Calculated properties

A loss peak (mostly the umbrella of CH3 bonded to Si) in the infrared difference spectrum (after less before, reacting groups only, field normal to the surface, 20 cm-1 line width) of the step O-SiMe3* + SiH2Cl2 → O-SiH2Cl* + SiMe3Cl (earlier: SiMe3(NMe2) binds at O-H and loses NMe2 as HNMe2) on (101) surface of α-cristobalite SiO2 with 4.9 Q³ silanols/nm² (1.6 nm² surface cell) was studied in r2SCAN+rVV10 (remark: such values missed their lab check in r2SCAN+rVV10; the product may have lower forms), where its harmonic wavenumber equals 1274 cm-1.
The band of the skeletal bend at CH bonded to two C and Ru (mixed with the bend of CH bonded to two C and Ru; skeletal bend at Ru bonded to five C and N; the higher in wavenumber of 2 such; 2 modes per cell) at the reacting site after the step N-H* + RuCp2 → N-Ru(C5H5)* + CpH on β-Si3N4(0001) with 6.0 NH2/nm² and 6.0 NH/nm² (1.5 nm² surface cell) was studied in r2SCAN+rVV10 (remark: such values missed their lab check in r2SCAN+rVV10; the product may have lower forms), where its harmonic wavenumber (intensity-weighted mean) equals 822 cm-1.
The band of the Si-Cl stretch of Cl bonded to Si (2 modes per cell) at the reacting site after the step SiH2Cl2(g) → SiH2Cl* + Cl* (at the two atoms of one dimer (bare Si and bare Si)) on Si(001)-(2×1) surface terminated with hydrogen except at the reaction site (2.4 nm² surface cell) was studied in r2SCAN+rVV10 (remark: the product may have lower forms), where its harmonic wavenumber (intensity-weighted mean) equals 537 cm-1 and its harmonic wavenumber with D in place of H equals 523 cm-1.
The complex formed by B on the Ga site and S on the N site in gallium nitride (charge +1, Cs symmetry, local vibrational mode: the 3rd highest of 8) was studied in r2SCAN (remark: may lie within the host's longitudinal optical band), where its harmonic wavenumber equals 754 cm-1 and its harmonic wavenumber (¹⁰B in place of ¹¹B at the defect's B) equals 764 cm-1.
The complex formed by F on the O site and interstitial H in bixbyite yttrium oxide (charge 0, C1 symmetry, local vibrational mode: the 2nd highest of 3) was studied in r2SCAN, where its harmonic wavenumber equals 1116 cm-1, its harmonic wavenumber (80-site cell, one k-point) equals 1134 cm-1 and its harmonic wavenumber (D in place of the defect's H) equals 802 cm-1.
The complex formed by Be on the Ga site and antisite Ga on the As sublattice in gallium arsenide (charge -1, C3v symmetry, local vibrational mode: the 2nd highest of 2) was studied in RPBE at r2SCAN's lattice (remark: may lie within the host's longitudinal optical band), where its harmonic wavenumber (64-site cell, one k-point) equals 293 cm-1.
The band of the symmetric N-H stretch of weakly hydrogen-bonded NH2 bonded to Al (2 modes per cell) at the reacting site after the step N-H* + N-Hf(NH2)3* → (N)2Hf(NH2)2* + NH3 (earlier: HfCl4 binds at N-H and loses Cl as HCl, then NH3 replaces the grafted group's Cl with NH2, releasing HCl (three times)) on AlN(10-10) passivated with one NH2 group on every outermost Al and one H atom on every outermost N (0.9 nm² surface cell) was studied in PBEsol (remark: the product may have lower forms), where its harmonic wavenumber (intensity-weighted mean) equals 3372 cm-1.
Within rev-vdW-DF2, the band of the bend of OH bonded to two Hf (the higher in wavenumber of 2 such; one mode per cell) at the reacting site before the step O-H* + AlEt3 → O-AlEt2* + C2H6 on hydroxylated (-111)-oriented monoclinic HfO2 surface with 2.3 × 10¹⁴ terminal and 2.3 × 10¹⁴ bridging OH per cm² (1.3 nm² surface cell) (remark: such values missed their lab check in r2SCAN+rVV10) is found to have a harmonic wavenumber of 1079 cm-1.
The band of the bend of OH bonded to two Sr (mixed with the Ti-O stretch of OH bonded to two Sr and Ti; skeletal bend at OH bonded to two Sr and Ti; 5 modes per cell) on hydroxylated tetragonal SrTiO3(001), SrO-ended, with 3.3 OH that bridge two Sr and 3.3 lattice OH per nm² (1.2 nm² surface cell) was studied in PBEsol (remark: such values missed their lab check in r2SCAN+rVV10; the real surface's full reconstruction is left out), where its harmonic wavenumber (intensity-weighted mean) equals 471 cm-1.
Within rev-vdW-DF2, the band of the antisymmetric C-H stretch of CH2 bonded to N and Ru (one mode per cell) at the reacting site after the step NMe2* → MeN=CH2* + H* (earlier: NMe2 is adsorbed alone) on pristine Ru(0001) slab (1.0 nm² surface cell) (remark: such values missed their lab check in r2SCAN+rVV10; the product may have lower forms) is found to have a harmonic wavenumber of 2918 cm-1.
The complex formed by N on the O site and interstitial H in rutile tin dioxide (P42/mnm, #136) (charge 0, Cs symmetry, local vibrational mode: the 3rd highest of 4, a bend or wag of H across its bond to N) was studied in HSE06 at r2SCAN's lattice, where its harmonic wavenumber equals 976 cm-1.
Within r2SCAN, the complex formed by Al on the Si site and interstitial O in 4H-silicon carbide (4H polytype, charge +1, Cs symmetry, local vibrational mode: the highest of 4, mainly a stretch of C-O) is found to have a harmonic wavenumber of 1261 cm-1, a harmonic wavenumber (¹⁸O in place of ¹⁶O at the defect's O) of 1232 cm-1 and a harmonic wavenumber (¹³C in place of ¹²C at a C 1.33 Å from the defect's O) of 1233 cm-1.
A gain peak (mostly the bend of CH bonded to two C and Ru) in the infrared difference spectrum (after less before, reacting groups only, field normal to the surface, 20 cm-1 line width) of the step O-H* + Ru(EtCp)2 → O-Ru(EtCp)* + EtCpH on hydroxylated α-Al2O3(0001) surface with 15.3 bridging OH groups per nm² (1.4 nm² surface cell) was studied in r2SCAN+rVV10 (remark: such values missed their lab check in r2SCAN+rVV10; the product may have lower forms), where its harmonic wavenumber equals 1234 cm-1.
Within PBEsol at r2SCAN's lattice, N on O's site next to Sc on Zr's site in monoclinic ZrO2 (P21/c) (charge +4, at a 3-fold site of O, C1 symmetry, local vibrational mode: the highest of 2) (remark: its lab check passed, but had no case like this; the structure may be metastable in r2SCAN) is found to have a harmonic wavenumber (72-site cell, one k-point) of 969 cm-1.
Within PBEsol at r2SCAN's lattice, the complex formed by O on the F site and a F interstitial in fluorite calcium fluoride (charge -1, C3v symmetry, local vibrational mode: the 2nd highest of 3, 2-fold degenerate) (remark: may lie within the host's longitudinal optical band) is found to have a harmonic wavenumber of 444 cm-1.
Within r2SCAN+rVV10, a loss peak (mostly the Si-H stretch of SiH bonded to three Si) in the infrared difference spectrum (after less before, reacting groups only, field normal to the surface, 20 cm-1 line width) of the step H* + H* → H2(g) (at the two atoms of one dimer (Si-H and Si-H)) on otherwise clean Si0.75Ge0.25(001)-2×1 (2.4 nm² surface cell) (remark: the product may have lower forms) is found to have a harmonic wavenumber of 2168 cm-1.
Within rev-vdW-DF2, the band of the symmetric C-H stretch of CH3 bonded to O (one mode per cell) at the reacting site before the step OMe* → H2C=O* + H* (earlier: OMe is adsorbed alone) on pristine Mo(110) slab (1.1 nm² surface cell) (remark: such values missed their lab check in r2SCAN+rVV10) is found to have a harmonic wavenumber of 2925 cm-1.
The complex formed by P on the Te site and interstitial H in zinc telluride (charge 0, C3v symmetry, further mode above the host's phonon bands: the only one calculated, largest on a Zn with 1 H and 3 Te as neighbours) was studied in r2SCAN (remark: the defect has a further local mode, which wasn't calculated), where its harmonic wavenumber equals 212 cm-1.
The band of the bend of CH bonded to two C, Ir and Ru (mixed with the C-C stretch of CH bonded to two C and Ru; wag of CH2 bonded to C and Ir; the highest in wavenumber of 3 such; one mode per cell) at the reacting site after the step Ru(EtCp)2 → C14H17Ru* + H* (Ru(EtCp)2 dissociates at a C-H bond of an ethyl's CH3) on bare Ir(111) (1.0 nm² cell) was studied in PBEsol (remark: such values missed their lab check in r2SCAN+rVV10; the product may have lower forms), where its harmonic wavenumber equals 1121 cm-1.
The band of the bend of OH bonded to Ga (one mode per cell) at the reacting site before the step O-H* + SiH3(NiPr2) → O-SiH3* + HNiPr2 on amorphous InGaZnO4 slab bearing 6.9 OH per square nanometer of surface (1.2 nm² surface cell) was studied in PBEsol (remark: such values missed their lab check in r2SCAN+rVV10; one small patch, and a learned potential made the glass), where its harmonic wavenumber equals 1016 cm-1.
Within HSE06 at r2SCAN's lattice, Be on In's site in zinc-blende InP (F-43m) (charge -1, Td symmetry, local vibrational mode: the highest of 2, 3-fold degenerate) is found to have a harmonic wavenumber (64-site cell, one k-point) of 454 cm-1.
Within HSE06 at r2SCAN's lattice, Ge on C's site next to interstitial H in C (Fd-3m) (charge +1, C1 symmetry, local vibrational mode: the highest of 2, an asymmetric C-H-C stretch) (remark: rough, as the stretch pulls hard on its neighbours) is found to have a harmonic wavenumber (96-site cell, one k-point) of 2982 cm-1.
Within PBEsol at r2SCAN's lattice, a vacancy of Ge next to interstitial H in α-quartz GeO2 (P3121) (charge -3, C1 symmetry, local vibrational mode: the 2nd highest of 3, a bend or wag of H across its bond to O) is found to have a harmonic wavenumber (72-site cell, one k-point) of 1279 cm-1.